{"compound": "Si₂GeSn", "space_group": "#156", "method": "PET-OMAD-S (machine-learned potential)", "atomic volume [Å^3/atom]": 24.0}
{"compound": "TaW₃Si₈", "space_group": "#69", "system": "gallium substitutional on silicon (next to 5 Si and 5 W), 1 in 16", "method": "PET-OMat-S (machine-learned potential)", "ΔE_sub [eV]": 0.72}
{"compound": "TaTi₂C₂Si", "space_group": "#156", "system": "gallium substitutional on silicon (next to 6 Ti), 25% Ga", "method": "PBEsol+SOC", "D(E) averaged from about 0.4 eV below to about 0.4 eV above EF [states/eV per atom]": 0.338}
{"compound": "Ga₂TeSe", "system": "neutral selenium antisite on the gallium site (next to 1 Ga and 3 Te) in a sheet, 64-atom cell, from the pure elements", "method": "GGA-PBE", "E_f [eV]": 2.22}